Simulation summary

With HISS, we obtain for the F_O defect in a-In-Ga-O (In/Ga = 3/1) (at an O site originally bonded to Ga at 1.85 Å, In at 2.17 Å, In at 2.31 Å, In at 2.32 Å, Fermi level at the conduction band minimum, against ½F2 and ½O2) (remark: a learned potential made the glass; not checked against measurements; one site in one model; includes a lasting rearrangement of the glass) a defect formation energy E^f[X^q] for q = -1 of 2.38 eV.
With r²SCAN, we obtain for an In atom (bonded to 6 O at 2.10 to 2.24 Å) in InGaZnO4 (amorphous, quench rate = 3 K/ps) (defect-free, quenched sample 4) (remark: such values missed their lab check, which had only other elements; a learned potential made the glass; the sign means little, as η is near 1) a quadrupole coupling constant C_Q of ¹¹⁵In of -132 MHz and an asymmetry ηQ of the quadrupole coupling tensor of 0.90.
With harmonic transition-state theory on r2SCAN+rVV10//rev-vdW-DF2, we obtain for the splitting of surface-bound TaCl into adsorbed tantalum and chlorine atoms on Al-terminated Al3Ta(110) (remark: the same calculation in rev-vdW-DF2 missed its lab check on barriers) a log10 k_fwd (s⁻¹) at 200 °C of -0.3, a log10 k_fwd (s⁻¹) at 300 °C of 1.9, a log10 k_fwd (s⁻¹) at 400 °C of 3.5 and a log10 of the backward rate constant in site⁻¹ s⁻¹ at 300 °C and unit coverages of 11.1.
With RPBE on r2SCAN geometries, we obtain for dissolved Si in Nb2N in P-31m (rich limits set by the pure elements or spontaneous vacancies, ignoring other compounds) (remark: not checked against measurements; a lower, disordered structure isn't counted; this route is in doubt) an equilibrium interstitial diffusion activation energy Q in the Nb-rich limit, measured from its lowest-energy site of 3.89 eV and an equilibrium interstitial diffusion activation energy Q in the N-rich limit, measured from its lowest-energy site of 4.07 eV.
Calculations on an Si2N• center near the Si2N2O/Si(001) interface (0.9 Å into the amorphous Si2N2O from interface 1, total charge -1, reaction: N-H + H in a bond of the channel → bare N + H2) with r2SCAN + transition-state theory with a kT/h prefactor (remark: one path at one site in one model; the bonds that change differ from those named; not checked against measurements) yield a log10 of the ZPE-corrected forward rate constant in s⁻¹ at 125 °C of -3.3, a log10 of the ZPE-corrected forward rate constant in s⁻¹ at 400 °C of 3.6, a log10 of the backward rate constant in s⁻¹, including ZPE correction, at 125 °C of 2.1 and a log10 of the backward rate constant in s⁻¹, including ZPE correction, at 400 °C of 6.7.
Calculations on Ti in place of one Si atom in the top plane of the Si-terminated hexagonal MoSi2(10-11) surface with rev-vdW-DF2 yield a height of Ti relative to the top atomic plane of the clean surface of 0.03 Å, an off-site displacement of Ti of 0.08 Å, a r(Ti–nearest Si) of 2.63 Å, a r(Ti–nearest Mo) of 2.64 Å, a net Bader charge of Ti of 1.03 e and a maximum host-atom displacement Δr_max of 0.21 Å.
Calculations on the gas-phase dissociative electron attachment e⁻ + SnH3(OMe) → SnH2(OMe) + H⁻ with CCSD(T)//ωB97X-D3(BJ) (remark: not checked against measurements) yield a thermochemical onset at 0 K of 2.44 eV.
With HSE06 (relaxed in HSE06) + transition-state theory with r2SCAN prefactors, we obtain for interstitial H in a non-crystalline In-Ga-Zn mixed oxide (In:Ga:Zn = 2:2:1 by moles of metal) (168-atom sample no. 2) (remark: a learned potential made the glass; the activation energy is too high, to judge by measurements) an activation energy of the defect's diffusivity at charge +1, 100 to 400 °C of 1.42 eV and a log10 of the Arrhenius prefactor of the diffusivity in cm²/s for charge +1 between 100 and 400 °C of -1.1.
With ωB97M(2) with measured sublimation enthalpies, we obtain for the reaction MoF6(g) + 3/2 SiH4(g) → Mo(s) + 3/2 SiF4(g) + 3 H2(g) (remark: the same calculation in ωB97M-V missed its lab check) a change in enthalpy on reaction, ΔH, at 298 K of -8.21 eV.
Calculations on phenol adsorbed on a-SiO2 with an OH site density of 4.1 sites/nm² (1.45 nm² cell) with r2SCAN+rVV10 (remark: one patch of a glass that a learned potential made; the reference surface relaxed to a lower form; the slab has a lower form) yield a Δμ per cell on adsorption (positive for positive end outward) of -0.27 e Å, a zero-point vibrational energy correction to E_ads of 0.07 eV and an entropy of adsorption in the harmonic approximation at 250 °C and 1 bar of -191 J/(mol K).
Calculations on gaseous CuCl(SMe2) (name: chloro(dimethyl sulfide)copper) with ωB97M-V//ωB97X-D3(BJ) yield a Cl 3p contribution to the orbital from which the electron is removed in vertical ionisation of 46 %, a Cu 3d contribution to the orbital from which the electron is removed in vertical ionisation of 45 %, a S 3p contribution to the orbital from which the electron is removed in vertical ionisation of 4 % and a root-mean-square radius of the orbital emptied on vertical ionisation of 1.6 Å.
With RPBE + defect scattering theory, we obtain for off-center H on Rh's site in RhSi in Pnma (remark: not checked against measurements; only the initial slope, as a whole at.% may add far less) an orientationally averaged specific residual resistivity (dilute limit) of 157 μΩ cm per at.%.